Computed values

Crystal & Symmetry & Case & Method & Remark & Result \\
\hline
Al$_7$BN$_8$ & Cm, #8 & Na at an interstitial site (Na$_{\mathrm{i}}$), ordered phase of the alloy & r2SCAN with HSE06 band edges & a lower state may be missing; the carriers may be the host's own & ZPL for capture of a valence-band hole (initial charge state 0) 4.24 eV; Franck-Condon shift d$_{FC}$ for capture of a hole by a center of charge 0 1.85 eV; free-to-bound emission linewidth at 300 K (hole capture in charge state 0) 0.91 eV \\
first intermediate in the aqueous cleavage of the Ge-Cl bond of Ge(OH)3-Cl by acid hydrolysis with H3O⁺ & - & 3 further explicit waters, etchant at 1 mol/L, associative path; at this point: adduct & B3LYP-D4/C-PCM & - & germanium–chlorine separation along the bond to the leaving group 2.273 Å \\
a 4-atom Au cluster on bare cubic TaN(100), distorted & - & lowest heaped or upright form & PBEsol & the thin slab's layers came apart, and that gain counts as binding; a soft, vacancy-free slab, unlike the real crystal & smallest Au-Au separation within the cluster 2.69 Å; nearest-neighbour distance to surface Ta 2.69 Å; Σq_Bader over the cluster atoms -1.66 e; net Hirshfeld spin moment of the cluster 0.0 Bohr magnetons; binding energy of the cluster to the surface, relative to the free cluster in the same frozen geometry (positive if bound) 6.85 eV \\
gas-phase reaction P(OiPr)3 + H2O → P(OH)(OiPr)2 + iPrOH & - & - & CCSD(T)//PBE0-D3(BJ) & not checked against measurements; the barrier from the reactants' complex may be much higher & ΔH‡ (298 K), one step, relative to separated reactants 169.4 kJ/mol \\
amorphous HfO2 on monolayer MoS2 & - & mean line of the regular Hf atoms inside the amorphous HfO2 in a stack & PBEsol on HSE06+D3(BJ) geometries & one small model of the interface; the frozen core made Hf's shifts 21% too large in test molecules & standard deviation of per-atom Hf 4f shifts in the initial-state approximation 0.25 eV \\
Br-covered Ge(111) & - & reaction H2(g) + Br* → H* + HBr(g) (exchange with a surface group; the two bonds swap partners) at a surface Ge atom, 1.25 nm² cell & r2SCAN+rVV10 & not checked against measurements & energy of the separated products relative to the separated reactants 0.69 eV; ΔE$_{rxn}$ from the separated reactants to the adsorbed products, prior to desorption 0.46 eV; E$_{des}$ (product) 0.24 eV \\
gas-phase ion-pair formation e⁻ + MoMeCl4 → MoMeCl3⁺ + Cl⁻ + e⁻ & - & - & r2SCAN-D4//ωB97X-D3(BJ) & not checked against measurements & thermochemical threshold E$_{th}$(0 K) 6.98 eV \\
gas-phase dissociative electron attachment e⁻ + Zr(OEt)2 → Zr(OEt) + OEt⁻ & - & - & PBE0-D3(BJ)//ωB97X-D3(BJ) & not checked against measurements; a ground state's spin is unsure & thermochemical threshold E$_{th}$(0 K) 3.40 eV \\
TlMo$_3$Te$_3$ & P6$_3$/m, #176 & r²SCAN geometry & HSE06 + Boltzmann transport with a constant mean free path & the same calculation in r2SCAN missed its lab check; without dispersion, so weakly bound layers or chains may lie too far apart; its Fermi surface is small, so slight doping could change this greatly; this method found a gap on its coarse mesh, which may be false; so anisotropic that a polycrystal's value can lie far from the mean; numerically unsure, as it hardly conducts in one direction & apparent carrier concentration from the magnitude of the mean Hall coefficient at 295 K 0.0106 ×10²² cm⁻³ \\
the reaction CCN* → CN* + C* on Ni-terminated δ-Ni2Si(100) (axes b < a < c) & - & - & harmonic transition-state theory on rev-vdW-DF2 & this method missed its lab check on barriers & log10 of the forward rate constant in s⁻¹ at 200 °C 2.5; log10 of the forward rate constant in s⁻¹ at 300 °C 4.3; log10 of the forward rate constant in s⁻¹ at 400 °C 5.7; log10 of the reverse rate coefficient in s⁻¹ per surface site at 300 °C, for unit coverages of the reacting species 2.1 \\
two-atom system of uncharged Mo and Cd in free space & - & state: lowest found, energy reference: free atoms & scalar-relativistic CCSD(T) & not checked against measurements & potential energy of interaction with the atoms 0.4 Å apart 5557.5 eV; potential energy of interaction with the atoms 0.45 Å apart 3953.0 eV; potential energy of interaction with the atoms 0.5 Å apart 2912.0 eV; potential energy of interaction with the atoms 0.6 Å apart 1675.2 eV; potential energy of interaction with the atoms 0.7 Å apart 985.2 eV; potential energy of interaction with the atoms 0.8 Å apart 577.3 eV \\
RuAl & Pm-3m & W on Al's site & r2SCAN + defect scattering theory & not checked against measurements & dilute-limit defect resistivity per at.% 4.44 μΩ cm per at.% \\